Ba2Ru3O10 (C2/m) | SevenNet-0 (machine-learned potential) | E_form: -1.5 eV atom⁻¹
Pd8Zn2As (Immm) | PET-OMat-S (machine-learned potential) | E_form: -0.4 eV atom⁻¹
Cu4Sn3Pb5 (P-43m) | r²SCAN | E_form: 0.2 eV atom⁻¹
Hf3AlP (Cmcm) | MS-B86bl (remark: doubtful: it includes the strain energy of another functional's geometry) | E_form: -0.6 eV atom⁻¹
Zr3NbS8 (R-3m) | HSE (remark: doubtful: it includes the strain energy of another functional's geometry) | E_form: -1.5 eV atom⁻¹
AgAuSn (F-43m) | GGA-PBEsol | E_form: -0.1 eV atom⁻¹
Sc8BiSbTe6 (Immm) | r²SCAN | E_form: -1.2 eV atom⁻¹
Ba2GeO4 (P21/m) | DFT-LDA (remark: doubtful: it includes the strain energy of another functional's geometry) | E_form: -2.7 eV atom⁻¹
half-Heusler HfRhAs (F-43m) | GGA-PBEsol | E_form: -1.0 eV atom⁻¹
Ta3Al2C (P4132) | PET-OMat-S (machine-learned potential) | E_form: -0.5 eV atom⁻¹
Ba6Se3S2 (C2) | PET-OMAD-S (machine-learned potential) | E_form: -1.8 eV atom⁻¹
Al4PAs2Sb (I-42m) | r2SCAN+rVV10 (remark: doubtful: it includes the strain energy of another functional's geometry) | E_form: -0.5 eV atom⁻¹
Ru6Cu2IrCo6 (Cm) | GAM (remark: not the ground state; doubtful: it includes the strain energy of another functional's geometry) | E_form: 0.3 eV atom⁻¹
La3AuGa2 (P4/mmm) | PET-MAD-S 1.6 (machine-learned potential) | E_form: -0.7 eV atom⁻¹
RhMoO5 (Pmma) | DFT-LDA (remark: doubtful: it includes the strain energy of another functional's geometry) | E_form: -1.8 eV atom⁻¹
TaCrN (P31m) | GGA-PBEsol | E_form: -0.7 eV atom⁻¹
MnNi2 (I41/amd) | GGA-PBEsol | E_form: 0.0 eV atom⁻¹
Ca6SnSiNF (F-43m) | r2SCAN+SOC | E_form: -1.3 eV atom⁻¹
TaNb2CrN2 (P4/nmm) | MACE-MPA-0 (machine-learned potential) | E_form: -0.7 eV atom⁻¹
Mn4GeS8 (F-43m) | HSE (remark: doubtful: it includes the strain energy of another functional's geometry) | E_form: -0.6 eV atom⁻¹
MgYCu4 (F-43m) | r²SCAN | E_form: -0.2 eV atom⁻¹
stannite Cu2HgGeS4 | optB88-vdW | E_form: -0.4 eV atom⁻¹
Ta4AlB10 (P6/mmm) | GGA-PBEsol | E_form: -0.6 eV atom⁻¹
Zr2Pd2Cu2GaAl (P-4m2) | r²SCAN | E_form: -0.6 eV atom⁻¹